Computed values

When a surface Co atom (bonded to 7 Si, and to Se of the adsorbate; 0.4 Å below the adsorbate-free surface's top heavy atom) beside intact adsorbed H2Se on bare CoSi2(111), ending in a Si-Co-Si trilayer (coverage 0.91 per nm²) is calculated with PBEsol ΔSCF on r²SCAN+rVV10 geometries (remark: its lab check passed, but had no case like this; its calibration, in a metal, may not carry over; at best metastable, as a reacted form is lower), the core-level Co 2p3/2 binding energy (from the Fermi level, calibrated to one measured line) is 778.41 eV. We ran PBEsol ΔSCF on r²SCAN+rVV10 geometries on a surface Co atom (bonded to 9 Co, and to 2 C and Mo of the adsorbate; 0.1 Å above the adsorbate-free surface's top heavy atom) beside reacted Mo(CO)6 (split into C5MoO5 (on Co) and CO (on Co)) on bare Co(0001) (coverage 1.19 per nm²) (remark: its lab check passed, but had no case like this; its calibration, in a metal, may not carry over; other products may be lower; about the mean of a spin-split line) and found that its core-level Co 2p3/2 binding energy (from the Fermi level, calibrated to one measured line) is 778.27 eV. We ran PBEsol ΔSCF on r²SCAN+rVV10 geometries on a Co atom (bonded to H and 2 C, and to 2 Si and Ti of the surface) of intact adsorbed CoCp2 on bare C54-TiSi2(001) (coverage 0.64 per nm²) (remark: its lab check passed, but had no case like this; the thin slab distorts; the surface is metastable, as it has a lower form; partly dissociated, with a bond stretched by over 18%; its calibration, in a metal, may not carry over; less sure for a transition metal in a compound) and found that its core-level Co 2p3/2 binding energy (from the Fermi level, calibrated to one measured line) is 778.14 eV. When a Co atom (bonded to 5 C, and to 3 Ir of the surface) of intact adsorbed CoCp2 on bare Ir(111) (coverage 0.98 per nm²) is calculated with r²SCAN ΔSCF on r²SCAN+rVV10 geometries (remark: its lab check passed, but had no case like this; partly dissociated, with a bond stretched by over 18%; its calibration, in a metal, may not carry over; less sure for a transition metal in a compound), the core-level Co 2p3/2 binding energy (from the Fermi level, calibrated to one measured line) is 778.53 eV. When a Co atom (in C6H5CoO; bonded to 6 C, and to 2 Rh of the surface) of the adsorbed product of the step CoCp(CO)2 → Co(C5H5)(CO)* + CO* on bare Rh(111) (coverage 1.01 per nm²) is calculated with r²SCAN ΔSCF on r²SCAN+rVV10 geometries (remark: its lab check passed, but had no case like this; its calibration, in a metal, may not carry over; the product may have lower forms; less sure for a transition metal in a compound), the core-level Co 2p3/2 binding energy (from the Fermi level, calibrated to one measured line) is 778.72 eV. When a Co atom (bonded to 3 C and N, and to 2 Al and Ru of the surface) of intact adsorbed Co(CO)3(NO) on bare RuAl(110) (coverage 1.00 per nm²) is calculated with RPBE ΔSCF on r²SCAN+rVV10 geometries (remark: its lab check passed, but had no case like this; its calibration, in a metal, may not carry over; at best metastable, as a reacted form is lower; less sure for a transition metal in a compound), the core-level Co 2p3/2 binding energy (from the Fermi level, calibrated to one measured line) is 779.03 eV. We ran HSE06 ΔSCF on r²SCAN+rVV10 geometries on a Co atom (bonded to 5 C and Co; one of 2 alike) of gaseous dicobalt hexacarbonyl tert-butylacetylene (CCTBA) (gas phase, single molecule) (remark: its calibration, in a metal, may not carry over; less sure for a transition metal in a compound) and found that its core-level Co 2p3/2 binding energy (from the vacuum level, calibrated to one measured line) is 786.63 eV. When a Co atom (in C5H5Co; bonded to 5 C, and to 4 Mo of the surface) of the adsorbed product of the step Co(C5H5)(CO)* → Co(C5H5)* + CO* (earlier: CoCp(CO)2 dissociates at its bond to CO) on pristine Mo(110) (at a coverage of 0.89/nm²) is calculated with PBEsol ΔSCF on r²SCAN+rVV10 geometries (remark: its lab check passed, but had no case like this; its calibration, in a metal, may not carry over; the product may have lower forms; less sure for a transition metal in a compound), the core-level Co 2p3/2 binding energy (from the Fermi level, calibrated to one measured line) is 778.67 eV.